a-In-Ga-O (cation ratio In:Ga = 1:2), O atom (neighbours Ga at 1.87 Å (which has 4 O), In at 2.08 Å (5 O), In at 2.11 Å (5 O)), undefected host, quenched structure no. 8, broadening width 1 eV, energies corrected to reproduce the experimental peak in ZnO | LAK with a full core hole on r²SCAN geometries (remark: such values missed their lab check; a learned potential made the glass) | leading-edge position of the O K-edge XAS at σ_abs = 0.25 Mb 531.96 eV | normalized first moment of the O K-edge XAS spectrum over 528–548 eV 538.36 eV | location of the 1st of 5 maxima in the O K-edge absorption cross-section 533.3 eV | O K-edge XAS peak position (peak 2 of 5) 534.5 eV | position of the 3rd of 5 oxygen K-edge X-ray absorption peaks 537.7 eV | E_peak (O K-edge XAS, peak 4 of 5) 539.5 eV
a-In-Ga-O (cation ratio In:Ga = 2:1), O atom (neighbours In at 2.11 Å (which has 6 O), In at 2.13 Å (5 O), In at 2.23 Å (5 O), In at 2.25 Å (6 O)), undefected host, quenched structure no. 5, broadening width 1 eV, energies corrected to reproduce the experimental peak in ZnO | LAK with a full core hole on r²SCAN geometries (remark: such values missed their lab check; a learned potential made the glass) | leading-edge position of the O K-edge XAS at σ_abs = 0.25 Mb 531.64 eV | normalized first moment of the O K-edge XAS spectrum over 528–548 eV 538.51 eV | location of the 1st of 2 maxima in the O K-edge absorption cross-section 533.2 eV | O K-edge XAS peak position (peak 2 of 2) 539.7 eV
a-In-Zn-O (cation ratio In:Zn = 1:1), O atom (neighbours Zn at 2.05 Å (which has 4 O), In at 2.12 Å (6 O), In at 2.15 Å (5 O), In at 2.31 Å (7 O)), undefected host, quenched structure no. 7, broadening width 1 eV, energies corrected to reproduce the experimental peak in ZnO | r²SCAN with half a core hole (remark: such values missed their lab check; a learned potential made the glass) | leading-edge position of the O K-edge XAS at σ_abs = 0.25 Mb 531.27 eV | normalized first moment of the O K-edge XAS spectrum over 528–548 eV 538.53 eV | location of the 1st of 4 maxima in the O K-edge absorption cross-section 533.4 eV | O K-edge XAS peak position (peak 2 of 4) 536.3 eV | position of the 3rd of 4 oxygen K-edge X-ray absorption peaks 539.7 eV | E_peak (O K-edge XAS, peak 4 of 4) 546.1 eV
amorphous phase of In-Ga-Zn-O with 2:1:1 cation stoichiometry, O atom (neighbours Ga at 1.90 Å (which has 4 O), In at 2.12 Å (5 O), In at 2.29 Å (6 O), In at 2.32 Å (5 O)), undefected host, quenched structure no. 5, broadening width 1 eV, energies corrected to reproduce the experimental peak in ZnO | LAK with a full core hole on r²SCAN geometries (remark: such values missed their lab check; a learned potential made the glass) | leading-edge position of the O K-edge XAS at σ_abs = 0.25 Mb 532.21 eV | normalized first moment of the O K-edge XAS spectrum over 528–548 eV 538.27 eV | location of the 1st of 3 maxima in the O K-edge absorption cross-section 533.6 eV | O K-edge XAS peak position (peak 2 of 3) 534.8 eV | position of the 3rd of 3 oxygen K-edge X-ray absorption peaks 538.5 eV
amorphous phase of In-Ga-Zn-O with 1:2:1 cation stoichiometry, O atom (neighbours Ga at 1.94 Å (which has 5 O), Zn at 2.09 Å (4 O), In at 2.23 Å (6 O), In at 2.38 Å (6 O)), undefected host, quenched structure no. 7, broadening width 1 eV, energies corrected to reproduce the experimental peak in ZnO | LAK with a full core hole on r²SCAN geometries (remark: such values missed their lab check; a learned potential made the glass) | leading-edge position of the O K-edge XAS at σ_abs = 0.25 Mb 531.73 eV | normalized first moment of the O K-edge XAS spectrum over 528–548 eV 538.53 eV | location of the 1st of 3 maxima in the O K-edge absorption cross-section 533.6 eV | O K-edge XAS peak position (peak 2 of 3) 538.0 eV | position of the 3rd of 3 oxygen K-edge X-ray absorption peaks 540.3 eV
amorphous In-Ga-Zn oxide (In:Ga:Zn = 3:2:1), O atom (neighbours Ga at 1.85 Å (which has 4 O), In at 2.19 Å (6 O), In at 2.22 Å (4 O); 3.24 Å from the defect) at an O vacancy (charge 0; the missing O was bonded to 3 In and 1 Zn; nearest metals In at 1.9 Å, Zn at 1.9 Å, In at 2.1 Å, In at 3.2 Å and Zn at 3.5 Å), 1 eV broadening, energy scale calibrated to ZnO's measured peak | r²SCAN with a full core hole (remark: such values missed their lab check; a learned potential made the glass; it may ionize in a larger cell) | leading-edge position of the O K-edge XAS at σ_abs = 0.25 Mb 531.60 eV | normalized first moment of the O K-edge XAS spectrum over 528–548 eV 538.10 eV | location of the 1st of 3 maxima in the O K-edge absorption cross-section 533.7 eV | O K-edge XAS peak position (peak 2 of 3) 535.6 eV | position of the 3rd of 3 oxygen K-edge X-ray absorption peaks 544.5 eV
amorphous InGaZnO4 (cooled at 270 K/ps), O atom (neighbours Ga at 1.85 Å (which has 4 O), Ga at 1.89 Å (4 O), In at 2.09 Å (5 O)), defect-free, quenched sample 6, 1 eV broadening, energy scale calibrated to ZnO's measured peak | r²SCAN with a full core hole (remark: such values missed their lab check; a learned potential made the glass) | leading-edge position of the O K-edge XAS at σ_abs = 0.25 Mb 532.45 eV | normalized first moment of the O K-edge XAS spectrum over 528–548 eV 538.85 eV | location of the 1st of 3 maxima in the O K-edge absorption cross-section 534.6 eV | O K-edge XAS peak position (peak 2 of 3) 542.2 eV | position of the 3rd of 3 oxygen K-edge X-ray absorption peaks 544.0 eV
amorphous phase of In-Ga-Zn-O with 1:3:6 cation stoichiometry, O atom (of a hydroxyl; neighbours Zn at 1.96 Å (which has 4 O), Zn at 2.00 Å (4 O), Zn at 2.21 Å (4 O); H at 0.979 Å; 0.98 Å from the defect) at interstitial H (charge +1; as a hydroxyl; nearest metals Zn at 2.4 Å, Zn at 2.4 Å, Zn at 2.6 Å, Ga at 2.8 Å and Zn at 2.8 Å), broadening of 1 eV, energy axis shifted so the ZnO peak matches experiment | r²SCAN with a full core hole (remark: such values missed their lab check; a learned potential made the glass; includes a lasting rearrangement of the glass) | leading-edge position of the O K-edge XAS at σ_abs = 0.25 Mb 534.10 eV | normalized first moment of the O K-edge XAS spectrum over 528–548 eV 539.35 eV | O K-edge NEXAFS peak energy (sole peak) 537.0 eV
a-In-Ga-O (cation ratio In:Ga = 1:1), O atom (neighbours Ga at 1.85 Å (which has 4 O), Ga at 1.88 Å (4 O), Ga at 1.95 Å (4 O)), undefected host, quenched structure no. 7, broadening width 1 eV, energies corrected to reproduce the experimental peak in ZnO | LAK with a full core hole on r²SCAN geometries (remark: such values missed their lab check; a learned potential made the glass) | leading-edge position of the O K-edge XAS at σ_abs = 0.25 Mb 533.03 eV | normalized first moment of the O K-edge XAS spectrum over 528–548 eV 538.55 eV | location of the 1st of 3 maxima in the O K-edge absorption cross-section 534.7 eV | O K-edge XAS peak position (peak 2 of 3) 538.5 eV | position of the 3rd of 3 oxygen K-edge X-ray absorption peaks 545.3 eV
Ga2O3 (amorphous), O atom (neighbours Ga at 1.84 Å (which has 4 O), Ga at 1.87 Å (4 O), Ga at 1.94 Å (4 O)), undefected host, quenched structure no. 7, broadening width 1 eV, energies corrected to reproduce the experimental peak in ZnO | r²SCAN with half a core hole (remark: such values missed their lab check; a learned potential made the glass) | leading-edge position of the O K-edge XAS at σ_abs = 0.25 Mb 533.36 eV | normalized first moment of the O K-edge XAS spectrum over 528–548 eV 539.36 eV | O K-edge NEXAFS peak energy (sole peak) 535.5 eV
amorphous phase of In-Ga-Zn-O with 1:1:2 cation stoichiometry, O atom (neighbours Zn at 1.92 Å (which has 4 O), Zn at 1.97 Å (4 O), Zn at 2.01 Å (4 O), In at 2.29 Å (6 O)), undefected host, quenched structure no. 6, broadening width 1 eV, energies corrected to reproduce the experimental peak in ZnO | r²SCAN with a full core hole (remark: such values missed their lab check; a learned potential made the glass) | leading-edge position of the O K-edge XAS at σ_abs = 0.25 Mb 531.93 eV | normalized first moment of the O K-edge XAS spectrum over 528–548 eV 538.72 eV | location of the 1st of 3 maxima in the O K-edge absorption cross-section 534.3 eV | O K-edge XAS peak position (peak 2 of 3) 537.3 eV | position of the 3rd of 3 oxygen K-edge X-ray absorption peaks 543.6 eV
a-Ga-Zn-O (cation ratio Ga:Zn = 2:1), O atom (neighbours Ga at 1.80 Å (which has 4 O), Ga at 1.85 Å (4 O), Zn at 2.00 Å (4 O); 3.36 Å from the defect) at an O vacancy (charge +2; the missing O was bonded to 2 Ga and 1 Zn; nearest metals Zn at 2.6 Å, Ga at 2.9 Å, Ga at 3.0 Å, Ga at 3.1 Å and Ga at 3.2 Å), broadening of 1 eV, energy axis shifted so the ZnO peak matches experiment | r²SCAN with half a core hole (remark: such values missed their lab check; a learned potential made the glass) | leading-edge position of the O K-edge XAS at σ_abs = 0.25 Mb 532.71 eV | normalized first moment of the O K-edge XAS spectrum over 528–548 eV 539.34 eV | location of the 1st of 2 maxima in the O K-edge absorption cross-section 536.3 eV | O K-edge XAS peak position (peak 2 of 2) 539.0 eV